First-principles data

Crystal & Space group & System & Functional & Remark & Result & observed \\
\hline
α-elemental boron & R$\bar{3}$m & - & r2SCAN+D4 & - & static dielectric constant ε$_{0}$ 9.2 & B (phase not stated): static permittivity 12 (approximate) \\
trigonal In$_{6}$N$_{3}$PAs$_{2}$ & P31m & P = 4 GPa & DFT (r2SCAN) & without LO-TO splitting & highest Γ-point phonon frequency 520 1/cm & - \\
SrSnS2 & Cm & - & hybrid DFT (HSE06) & - & mean S-site bond distance (CN = 6) 3.004 Å & - \\
wulfenite (PbMoO4) & I41/a & at 9 GPa & DFT (r2SCAN) & - & lattice parameter along the a axis 5.321 Å; cell length c 11.50 Å; mass density 7.488 g/cm³; average nearest-neighbor distance ⟨d$_{NN}$⟩ 1.893 Å; min. Pb–1NN distance 2.510 Å; distance from lead to the furthest atom in its first coordination sphere 2.535 Å & PbMoO4 (scheelite type, I41/a) at ambient pressure: a = 5.421, c = 12.104 Å; PbMoO4 (wulfenite, I41/a) at ambient pressure: density 7 g/cm³ \\